DFT (LDA) run on hexagonal Ni2Ge (P63/mmc, no. 194), (0001)-plane biaxial strain: +2% (remark: without LO-TO splitting) finished: highest phonon wavenumber at q = 0 (without LO–TO splitting) = 281 cm-1
DFT-r2SCAN run on Sc2PbSnO6 (R3), +3% biaxial strain in the (0001) plane finished: theoretical bandgap energy = 2.59 eV
DFT-PBEsol run on monoclinic Ge6S2Se3Te (C2/m, no. 12) finished: compression modulus = 48 GPa
DFT (LDA) run on BeSnGe2P4 (I-4) finished: density of electronic states g(E) within roughly 0.2 eV on either side of the Fermi level = 0.501 states/eV per atom
DFT-r2SCAN run on In3AlAs2Sb2 (P3m1), at 2 GPa (remark: without LO-TO splitting) finished: highest phonon wavenumber at q = 0 (without LO–TO splitting) = 348 cm-1
r²SCAN-L run on monoclinic MgCdZnSeS2 (C2, no. 5) (remark: doubtful: it includes the strain energy of another functional's geometry) finished: enthalpy of formation = -1.05 eV/atom
DFT-r2SCAN run on Ti3Ru (Cmcm) finished: volume = 15.6 Å3/atom
rVV10 run on orthorhombic Ta2WNb3 (Amm2, no. 38) finished: density of electronic states g(E) within roughly 0.2 eV on either side of the Fermi level = 1.180 states/eV per atom